First-principles data

Within DFT (r2SCAN), the (100) surface of KOH (P21/c) (ending in H over O) is found to have a direction-averaged surface stress (tensile positive) of 0.2 N/m.
Within DFT (r2SCAN), the Sc6PS5(131) surface (C2/m, monoclinic) (top layer Sc6PS5, then Sc6PS5) is found to have a direction-averaged surface stress (tensile positive) of 2.0 N/m.
the CuMoO4-III(111) surface (top layer 2 O, then O) was studied in DFT (r2SCAN), where its direction-averaged surface stress (tensile positive) equals 1.1 N/m.
Within r2SCAN+rVV10, the ordered HgTe0.25S0.75(110) surface (Pmn21, orthorhombic) (top layer Te, then Hg) is found to have a direction-averaged surface stress (tensile positive) of 0.4 N/m.
The (110) surface of CaCuRhO4 (Imma) (ending in half a plane of Ca over 2 O) was studied in DFT (r2SCAN), where its direction-averaged surface stress (tensile positive) equals 0.7 N/m.
Within DFT (r2SCAN), the Mo3P(101) surface (I-42m, tetragonal) (top layer half a layer of P, then Mo) is found to have a direction-averaged surface stress (tensile positive) of 2.6 N/m.
Within r2SCAN+rVV10, the C4H10N2O10Zn(100) surface (C2/c, monoclinic) (top layer O, then 2 H) is found to have a direction-averaged surface stress (tensile positive) of -0.3 N/m.
Within DFT (r2SCAN), the PtSnTe(110) surface (P213, cubic) (top layer half a layer of Sn, then Pt2SnTe) is found to have a direction-averaged surface stress (tensile positive) of -0.1 N/m.
Within DFT (r2SCAN), the (0001) surface of δ′-NbN (P63/mmc) (ending in half a plane of Nb over N) is found to have a direction-averaged surface stress (tensile positive) of -2.6 N/m.
the Cr2C(023) surface (Pbcn, orthorhombic) (top layer Cr2C, then Cr2C) was studied in DFT (r2SCAN), where its direction-averaged surface stress (tensile positive) equals -0.2 N/m.
the NbCl4(100) surface (C2/m, monoclinic) (top layer Cl, then Cl and 2 Cl) was studied in r2SCAN+rVV10, where its direction-averaged surface stress (tensile positive) equals 0.0 N/m.
the monoclinic NiCo2Se4(20-1) surface (C2/m, monoclinic) (top layer Se, then Co) was studied in DFT (r2SCAN), where its direction-averaged surface stress (tensile positive) equals 1.3 N/m.
Within DFT (r2SCAN), the Sc4AsS3(101) surface (I4/mmm, tetragonal) (top layer half a layer of ScS, then ScS and ScAs) is found to have a direction-averaged surface stress (tensile positive) of 1.1 N/m.
Within DFT (r2SCAN), the α-ThSi2-type CaSi2(101) surface (top layer Ca, then Si) is found to have a direction-averaged surface stress (tensile positive) of 0.4 N/m.
the SnNbS2(10-11) surface (P63/mmc, hexagonal) (top layer half a layer of Sn, then S) was studied in DFT (r2SCAN), where its direction-averaged surface stress (tensile positive) equals -0.1 N/m.
the Bi-V(100) surface (top layer Bi, then Bi) was studied in r2SCAN+rVV10, where its direction-averaged surface stress (tensile positive) equals 0.3 N/m.
Within DFT (r2SCAN), the SrCu2S2(210) surface (Pnma, orthorhombic) (top layer S, then S and Sr) is found to have a direction-averaged surface stress (tensile positive) of 0.0 N/m.
Within DFT (r2SCAN), the (101) surface of Ti4NiPd (P4/mmm) (ending in 2 Ti over NiPd) is found to have a direction-averaged surface stress (tensile positive) of 2.7 N/m.
The (100) surface of SrIr2GaSi (P4/nmm) (ending in SrIr2GaSi over SrIr2GaSi) was studied in DFT (r2SCAN), where its direction-averaged surface stress (tensile positive) equals 1.9 N/m.
Within DFT (r2SCAN), the (001) surface of HfPdGe (P21/m) (ending in Pd over Ge and Hf) is found to have a direction-averaged surface stress (tensile positive) of 2.5 N/m.
Within DFT (r2SCAN), the MgAl2Si2(10-10) surface (P-3m1, trigonal) (top layer half a layer of Mg, then AlSi) is found to have a direction-averaged surface stress (tensile positive) of -0.2 N/m.
The (100) surface of LaInO (P4/nmm) (ending in half a plane of LaInO over LaInO) was studied in DFT (r2SCAN), where its direction-averaged surface stress (tensile positive) equals -0.5 N/m.
Within DFT (r2SCAN), the PrAsSe(100) surface (P4/nmm, tetragonal) (top layer half a layer of PrAsSe, then PrAsSe) is found to have a direction-averaged surface stress (tensile positive) of 0.7 N/m.
Within r2SCAN+rVV10, the delta-GeS2(112) surface (top layer 0.5 S (out of 5 S), then Ge, 4.5 S (out of 5 S) and 3 S) is found to have a direction-averaged surface stress (tensile positive) of 0.1 N/m.